DFT results

calcium ferrite-type Al₂CaO₄ by diffusion Monte Carlo on cohesion (with LDA's fixed nodes) → cohesive energy by diffusion Monte Carlo 6.17 eV per atom
Mg₂BaSe₃ (Immm) by diffusion Monte Carlo on cohesion (with LDA's fixed nodes) → cohesive energy by diffusion Monte Carlo 3.93 eV per atom
CaSbO2Cl (P21/m) by diffusion Monte Carlo on cohesion (with LDA's fixed nodes) → cohesive energy by diffusion Monte Carlo 4.60 eV per atom
BeCaO₂ (P3₁21) by diffusion Monte Carlo on cohesion (with LDA's fixed nodes) → cohesive energy by diffusion Monte Carlo 5.76 eV per atom